ωB97M-V//ωB97X-D3(BJ) run on gaseous RhF6, name: rhodium hexafluoride (remark: spin-contaminated) finished: F 2p contribution to the orbital from which the electron is removed in vertical ionisation = 75 %, Rh 4d contribution to the orbital from which the electron is removed in vertical ionisation = 24 %, r.m.s. radius of the orbital that loses an electron on vertical ionisation = 1.4 Å
ωB97M-V//ωB97X-D3(BJ) run on gaseous C5F12, name: perfluoropentane finished: F 2p contribution to the orbital from which the electron is removed in vertical ionisation = 57 %, C 2p contribution to the orbital from which the electron is removed in vertical ionisation = 37 %, r.m.s. radius of the orbital that loses an electron on vertical ionisation = 2.1 Å
ωB97M-V//ωB97X-D3(BJ) run on gaseous IF6, name: iodine hexafluoride finished: F 2p contribution to the orbital from which the electron is removed in vertical ionisation = 66 %, I 5s contribution to the orbital from which the electron is removed in vertical ionisation = 32 %, r.m.s. radius of the orbital that loses an electron on vertical ionisation = 1.8 Å
ωB97M-V//ωB97X-D3(BJ) run on gaseous SF6, name: sulfur hexafluoride finished: F 2p contribution to the orbital from which the electron is removed in vertical ionisation = 100 %, r.m.s. radius of the orbital that loses an electron on vertical ionisation = 1.7 Å
ωB97M-V//ωB97X-D3(BJ) run on gaseous SiHF3, name: trifluorosilane finished: F 2p contribution to the orbital from which the electron is removed in vertical ionisation = 45 %, H 1s contribution to the orbital from which the electron is removed in vertical ionisation = 41 %, Si 3s contribution to the orbital from which the electron is removed in vertical ionisation = 5 %, Si 3p contribution to the orbital from which the electron is removed in vertical ionisation = 5 %, r.m.s. radius of the orbital that loses an electron on vertical ionisation = 1.6 Å
ωB97M-V//ωB97X-D3(BJ) run on gaseous SeF5, name: selenium pentafluoride finished: F 2p contribution to the orbital from which the electron is removed in vertical ionisation = 58 %, Se 4s contribution to the orbital from which the electron is removed in vertical ionisation = 23 %, Se 4p contribution to the orbital from which the electron is removed in vertical ionisation = 16 %, r.m.s. radius of the orbital that loses an electron on vertical ionisation = 1.6 Å
ωB97M-V//ωB97X-D3(BJ) run on gaseous XeF3, name: xenon trifluoride (remark: spin-contaminated) finished: F 2p contribution to the orbital from which the electron is removed in vertical ionisation = 79 %, Xe 5p contribution to the orbital from which the electron is removed in vertical ionisation = 18 %, r.m.s. radius of the orbital that loses an electron on vertical ionisation = 1.4 Å
ωB97M-V//ωB97X-D3(BJ) run on gaseous CaF2, name: calcium difluoride finished: F 2p contribution to the orbital from which the electron is removed in vertical ionisation = 97 %, r.m.s. radius of the orbital that loses an electron on vertical ionisation = 2.1 Å
ωB97M-V//ωB97X-D3(BJ) run on gaseous CuF2, name: copper difluoride finished: F 2p contribution to the orbital from which the electron is removed in vertical ionisation = 76 %, Cu 3d contribution to the orbital from which the electron is removed in vertical ionisation = 23 %, r.m.s. radius of the orbital that loses an electron on vertical ionisation = 1.6 Å
ωB97M-V//ωB97X-D3(BJ) run on gaseous SnF4(NH3), name: amminetetrafluorotin finished: F 2p contribution to the orbital from which the electron is removed in vertical ionisation = 48 %, N 2p contribution to the orbital from which the electron is removed in vertical ionisation = 45 %, r.m.s. radius of the orbital that loses an electron on vertical ionisation = 1.9 Å
ωB97M-V//ωB97X-D3(BJ) run on gaseous IrF6, name: iridium hexafluoride finished: F 2p contribution to the orbital from which the electron is removed in vertical ionisation = 54 %, Ir 5d contribution to the orbital from which the electron is removed in vertical ionisation = 44 %, r.m.s. radius of the orbital that loses an electron on vertical ionisation = 1.5 Å
ωB97M-V//ωB97X-D3(BJ) run on gaseous [TaF5]2, name: tantalum pentafluoride dimer finished: F 2p contribution to the orbital from which the electron is removed in vertical ionisation = 98 %, r.m.s. radius of the orbital that loses an electron on vertical ionisation = 2.1 Å
ωB97M-V//ωB97X-D3(BJ) run on gaseous TaF5, name: tantalum pentafluoride finished: F 2p contribution to the orbital from which the electron is removed in vertical ionisation = 99 %, r.m.s. radius of the orbital that loses an electron on vertical ionisation = 1.8 Å
ωB97M-V//ωB97X-D3(BJ) run on gaseous C2F6, name: hexafluoroethane finished: F 2p contribution to the orbital from which the electron is removed in vertical ionisation = 75 %, C 2p contribution to the orbital from which the electron is removed in vertical ionisation = 16 %, C 2s contribution to the orbital from which the electron is removed in vertical ionisation = 6 %, r.m.s. radius of the orbital that loses an electron on vertical ionisation = 1.7 Å
ωB97M-V//ωB97X-D3(BJ) run on gaseous TiF4(NCMe), name: (acetonitrile)tetrafluorotitanium finished: F 2p contribution to the orbital from which the electron is removed in vertical ionisation = 35 %, N 2p contribution to the orbital from which the electron is removed in vertical ionisation = 32 %, C 2p contribution to the orbital from which the electron is removed in vertical ionisation = 25 %, H 1s contribution to the orbital from which the electron is removed in vertical ionisation = 5 %, r.m.s. radius of the orbital that loses an electron on vertical ionisation = 2.1 Å
ωB97M-V//ωB97X-D3(BJ) run on gaseous TeF5, name: tellurium pentafluoride finished: F 2p contribution to the orbital from which the electron is removed in vertical ionisation = 52 %, Te 5s contribution to the orbital from which the electron is removed in vertical ionisation = 26 %, Te 5p contribution to the orbital from which the electron is removed in vertical ionisation = 17 %, r.m.s. radius of the orbital that loses an electron on vertical ionisation = 1.7 Å
ωB97M-V//ωB97X-D3(BJ) run on gaseous [ZnF2]2, name: zinc difluoride dimer finished: F 2p contribution to the orbital from which the electron is removed in vertical ionisation = 90 %, Zn 3d contribution to the orbital from which the electron is removed in vertical ionisation = 10 %, r.m.s. radius of the orbital that loses an electron on vertical ionisation = 3.0 Å
ωB97M-V//ωB97X-D3(BJ) run on gaseous PtF6, name: platinum hexafluoride finished: F 2p contribution to the orbital from which the electron is removed in vertical ionisation = 59 %, Pt 5d contribution to the orbital from which the electron is removed in vertical ionisation = 40 %, r.m.s. radius of the orbital that loses an electron on vertical ionisation = 1.6 Å